Calculated properties

r2SCAN run on Yb6Cl13 (C2/c) finished: volume = 24 Å³ per atom